Computed values

YInOSe in Pmm2 by DFT-PBEsol (remark: doubtful: it includes the strain energy of another functional's geometry) → formation energy -1.5 eV/atom
NiPt₂ in Fm3̄m by RPBE (remark: doubtful: it includes the strain energy of another functional's geometry) → formation energy 0.2 eV/atom
ordered KCl₀.₅I₀.₅ in C2/m by PET-OMAD-S+D3(BJ) (machine-learned potential) → formation energy -1.9 eV/atom
ordered PbSnSTe₀.₅Se₀.₅ in Pm, 1/1 SL by DFT-r2SCAN → formation energy -0.5 eV/atom
PdAuSn₄Bi₄ in C2, 1/1 SL by MACE-MPA-0 (machine-learned potential) → formation energy -0.1 eV/atom
Cd2Hg2S3Se in Pmm2, 2 + 2 superlattice by DFT-PBE → formation energy -0.4 eV/atom
SnPbSi₂Ge₄ in P3m1, 1/1 SL by DFT-PBEsol → formation energy 0.2 eV/atom
Y2TaNbO8 in P-4m2, 1 + 1 superlattice by DFT-PBEsol (remark: doubtful: it includes the strain energy of another functional's geometry) → formation energy -3.2 eV/atom
ordered HfSn₀.₅Si₀.₅O₄ in P1̄, 1/1 SL by DFT-r2SCAN (remark: doubtful: it includes the strain energy of another functional's geometry) → formation energy -3.0 eV/atom
Cd2SeTe in P3m1 by PBE+D3(BJ) (remark: doubtful: it includes the strain energy of another functional's geometry) → formation energy -0.5 eV/atom
ordered Al₀.₅Ga₀.₅BP₂ in P3m1, 1/1 SL by DFT-PBEsol → formation energy -0.2 eV/atom
Y2In in P63/mmc by vdW-DF2 (remark: doubtful: it includes the strain energy of another functional's geometry) → formation energy -0.3 eV/atom
Cs₂WBr₃Cl₃ in R3̄m, 2/2 SL by MACE-MPA-0 (machine-learned potential) → formation energy -1.4 eV/atom
ordered Ba₀.₅Sr₀.₅PtP in P3̄m1 by PET-OMat-S (machine-learned potential) → formation energy -1.1 eV/atom
WGeSi in I4mm by DFT (LDA) → formation energy -0.2 eV/atom
CoRhNi₂Cu₂ in Pmm2, 2/2 SL by DFT-PBEsol → formation energy 0.1 eV/atom
LiBiTiSnO₆ in R3, 1/1 SL by DFT-PBEsol → formation energy -2.0 eV/atom
hexagonal FeTe in P63/mmc by DFT-PBEsol → formation energy 0.0 eV/atom
MoAlN₂ in P3m1 by SevenNet-l3i5 (machine-learned potential) → formation energy -0.6 eV/atom
ordered MnSTe₀.₅Se₀.₅ in Pm, 1/1 SL by DFT (LDA) (remark: doubtful: it includes the strain energy of another functional's geometry) → formation energy -0.4 eV/atom
SrH2 in Fm-3m by DFT-PBE → formation energy -0.5 eV/atom [experiment: SrH2 (Pnma): formation enthalpy -0.6236 eV/atom (298 K)]
InAlN2 in P3m1 by PW91 → formation energy -0.7 eV/atom
CoCuAl₂ in P4/mmm by DFT-PBE → formation energy -0.4 eV/atom
Ni₇Sn₂Si₂ in P3m1, 2/2 SL by MACE-MPA-0 (machine-learned potential) → formation energy -0.2 eV/atom